Crystal	Space group	Method	Result
La2Cu4Sn3Ge	P-4m2, tetragonal	r2SCAN	atomic volume 21 Å³ per atom
Ti5Nb3	Pmm2, orthorhombic	r2SCAN	Ti 3d electron count per atom (filled states) 2.9; DOS-weighted average of E − EF over occupied Ti 3d states -1.13 eV; Nb 4d electron count per atom (filled states) 4.5; DOS-weighted average of E − EF over occupied Nb 4d states -1.63 eV
LaAuTe2	Pbcm, orthorhombic	r2SCAN+rVV10	E_above_hull 25 meV atom⁻¹; cohesive energy (E_coh) 4.47 eV/atom; density ρ 8.41 g/cm^3; formation energy with SOC -1.194 eV/atom
C16H26NiO2S4	P-1, triclinic	HSE06	calculated smallest direct gap 3.44 eV; calculated Eg (with SOC) 3.41 eV